First-principles data

compound; case; method; remark; result
MgF2 (110); ligand transfer F* + TiCl4 → Cl* + TiFCl3, which hands Cl to a top Mg atom (originally bonded to 5 F), 1.58 nm² cell; rev-vdW-DF2//r2SCAN+rVV10; "r2SCAN+rVV10 missed its lab check on barriers; a higher saddle may lie on the way; no saddle was found; the ligand ends on another atom"; effective activation energy E_a,eff (largest uphill climb from any state to a later one, desorption included) 1.29 eV
hydrogen-terminated germanium (110) with one Ge-H bond per top-layer atom; etch step (*Ge)(*GeH)2Ge• + Br2(g) → (*Ge)(*GeH)2GeBr + Br(g) (the dangling bond taking Br from Br2), 1.36 nm² cell; RPBE//r2SCAN+rVV10; "r2SCAN+rVV10 missed its lab check on barriers; no saddle was found; semilocal DFT tends to lower or remove radicals' barriers; the barrier from the intact adsorbed state is unknown"; largest forward energy span between any two states of the reaction profile, including desorption 0.46 eV
hydroxylated α-Al2O3(0001), with 15.3 bridging OH per nm²; "reaction O-H* + O-Zr(NEtMe)3* → (O)2Zr(NEtMe)2* + HNEtMe (later ligand exchange; following O-H* + Zr(NEtMe)4 → O-Zr(NEtMe)3* + HNEtMe; the grafted Zr is bonded to one O and two OH of the surface), 1.37 nm² cell"; RPBE//r2SCAN+rVV10; "r2SCAN+rVV10 missed its lab check on barriers; the path ends above the lowest product, and the step's own rise may be far lower"; maximum rise in energy from any state to a later one on the full reaction and desorption profile 0.13 eV
GaN(0001) with three F for every four top Ga atoms; ligand transfer F* + Hacac → acac* + HF, which hands acac to a top Ga atom (originally bonded to 3 N and 3 F), 1.40 nm² cell; r2SCAN+rVV10; "this method missed its lab check on barriers; a higher saddle may lie on the way; a more strongly bound state lies off this path; other bonds change too; the barrier may be largely the molecule's release from another site; the polar slab has an unscreened field"; effective activation energy E_a,eff (largest uphill climb from any state to a later one, desorption included) 1.40 eV
α-AlF3(01-12) with one added AlF3 unit; ligand transfer F* + Si(CH3)3(NMe2) → NMe2* + SiF(CH3)3, which hands NMe2 to the added Al atom (originally bonded to 5 F), 1.92 nm² cell; r2SCAN+rVV10; "this method missed its lab check on barriers; the product has a lower form"; effective activation energy E_a,eff (largest uphill climb from any state to a later one, desorption included) 2.43 eV
hydroxylated monoclinic HfO2(-111) surface with terminal and bridging OH densities of 2.3 and 2.3 nm⁻², respectively; "reaction O-H* + O-Hf(NEt2)3* → (O)2Hf(NEt2)2* + HNEt2 (later ligand exchange; following O-H* + Hf(NEt2)4 → O-Hf(NEt2)3* + HNEt2; the grafted Hf is bonded to two O of the surface), 1.31 nm² cell"; ωB97M-V//r2SCAN+rVV10; "r2SCAN+rVV10 missed its lab check on barriers; a higher saddle may lie on the way; the path ends above the lowest product, and the step's own rise may be far lower"; maximum uphill energy along the full pathway through desorption, from any state to any later one 1.43 eV
outward diffusion of B at the Ru(10-11) surface; 1.5 B atoms/nm², from its most stable site 2.15 to 4.3 Å deep to that up to 2.15 Å deep; RPBE on rescaled rev-vdW-DF2 geometries; not checked against measurements; overall energy barrier without zero-point correction 1.59 eV
HfF4 (100); ligand transfer F* + SiI4 → I* + SiFI3, which hands I to a top Hf atom (originally bonded to 6 F), 1.52 nm² cell; RPBE//r2SCAN+rVV10; "r2SCAN+rVV10 missed its lab check on barriers; the product has a lower form"; effective activation energy E_a,eff (largest uphill climb from any state to a later one, desorption included) 1.97 eV
NH2/NH-terminated β-Si3N4(0001) (6.0 NH2 nm⁻², 6.0 NH nm⁻²); reaction N-H* + CoCp(CO)2 → N-Co(CO)2* + CpH (first ligand exchange), 1.50 nm² cell; r2SCAN+rVV10; "this method missed its lab check on barriers; the path ends above the lowest product, and the step's own rise may be far lower"; maximum uphill energy along the full pathway through desorption, from any state to any later one 2.32 eV
α-cristobalite SiO2(101) with a single-silanol surface concentration of 4.9 × 10¹⁴ cm⁻²; "reaction O-InMe2* + H2O2 → O-InMe(OMe)* + H2O (oxidant's insertion; following O-H* + InMe3 → O-InMe2* + CH4; the grafted In is bonded to one O and one OH of the surface), 1.63 nm² cell"; HSE06-D3(BJ)//r2SCAN+rVV10 with a ωB97M-V cluster correction; "not checked against measurements; a higher saddle may lie on the way; other bonds change too; the path ends above the lowest product, and the step's own rise may be far lower"; maximum rise in energy from any state to a later one on the full reaction and desorption profile 1.58 eV
amorphous Ta2O5 with 4.7 OH/nm²; reaction O-H* + Zr(NEtMe)4 → O-Zr(NEtMe)3* + HNEtMe (first ligand exchange), 1.27 nm² cell; r2SCAN+rVV10; "this method missed its lab check on barriers; no saddle was found; one patch of a glass that a learned potential made; the path ends above the lowest product, and the step's own rise may be far lower"; maximum uphill energy along the full pathway through desorption, from any state to any later one 1.12 eV
F diffusion into the Cu(100) surface; 1.7 F atoms/nm², from its most stable site on the surface to that 2.15 to 4.3 Å deep; RPBE on rescaled rev-vdW-DF2 geometries; "not checked against measurements; has an imaginary mode, so a lower structure may lie near; a lower route may have been missed; the saddle leads to a state with a displaced host atom"; overall energy barrier without zero-point correction 3.09 eV
H-passivated Si(001)-2×1, except at the reaction site, with a single subsurface Ga atom just below that site; reaction B2H6(g) → BH3* + BH3(g) (dissociative adsorption) at the two atoms of one dimer (bare Si and bare Si), 2.36 nm² cell; RPBE//r2SCAN+rVV10; "r2SCAN+rVV10 missed its lab check on barriers; a lower path may exist; no saddle was found; the path ends above the lowest product, and the step's own rise may be far lower"; maximum uphill energy along the full pathway through desorption, from any state to any later one 1.29 eV
inward diffusion of N at the Mo(100) surface; the most weakly bound atom of an adsorbed layer of 5.0 N atoms/nm² (4 per cell), with the others left on the surface, from its most stable site up to 2.15 Å deep to that 2.15 to 4.3 Å deep; RPBE on rescaled rev-vdW-DF2 geometries; not checked against measurements; overall energy barrier without zero-point correction 1.67 eV
O penetration into NiSi(010) (Ni/Si termination); axes b < a < c, the most weakly bound atom of an adsorbed layer of 5.2 O atoms/nm² (3 per cell), with the others left on the surface, from its most stable site on the surface to that up to 2.15 Å deep; rev-vdW-DF2; "not checked against measurements; a lower route may have been missed"; "overall energy barrier without zero-point correction 2.18 eV; zero-point energy (ZPE) contribution to the activation barrier -0.03 eV; pre-exp. factor (300 °C) 7.3e+12 s⁻¹"
clean InP(110); "etch step *PH2 + *PH → *P + PH3(g) (PH3 forming from PH2 and a neighbouring PH; once the site has reacted with 3 HF), 1.47 nm² cell"; ωB97M-V//r2SCAN+rVV10; "not checked against measurements; a better way to the gas may need less; a higher saddle may lie on the way; the initial surface may have a lower form; the reference surface relaxed to a lower form; the saddle covers only a later part of the step"; effective activation energy E_a,eff (largest uphill climb from any state to a later one, desorption included) 2.12 eV